First-principles data

Compound  Symmetry  System  Method  Result
SrCa2Tl  I-4, #82  temperature: 300  PET-OMAD, anharmonic (SCPH) (on a structure that the potential relaxed and DFT didn't)  static ω_min in the supercell (SCPH, ML potential, T = 300 K) 14 1/cm; static frequency of the softest cell-doubling mode at 300 K (SCPH, machine-learned potential) 14 1/cm; anharmonicity measure σ^A at 300 K (SCPH, MLIP) 0.32; MLIP-based SCPH lattice vibrational free energy at 300 K -69.8 meV/atom; onset temperature of phonon stability (SCPH, ML potential) 0.0 K
MnPaF6  Fm-3m, #225  temperature: 300  PET-OMat, anharmonic (SCPH) (on a structure that the potential relaxed and DFT didn't)  static ω_min in the supercell (SCPH, ML potential, T = 300 K) 25 1/cm; static frequency of the softest cell-doubling mode at 300 K (SCPH, machine-learned potential) 31 1/cm; anharmonicity measure σ^A at 300 K (SCPH, MLIP) 0.30; MLIP-based SCPH lattice vibrational free energy at 300 K -12.5 meV/atom; onset temperature of phonon stability (SCPH, ML potential) 0.0 K
CaCu(CO3)2  P-1, #2  temperature: 300  PET-OMat, anharmonic (SCPH) (on a structure that the potential relaxed and DFT didn't)  static ω_min in the supercell (SCPH, ML potential, T = 300 K) 40 1/cm; static frequency of the softest cell-doubling mode at 300 K (SCPH, machine-learned potential) 46 1/cm; lowest static optical phonon frequency at Γ, if that mode is polar (SCPH, ML potential, 300 K) 40 1/cm; anharmonicity measure σ^A at 300 K (SCPH, MLIP) 0.26; MLIP-based SCPH lattice vibrational free energy at 300 K 70.5 meV/atom; onset temperature of phonon stability (SCPH, ML potential) 0.0 K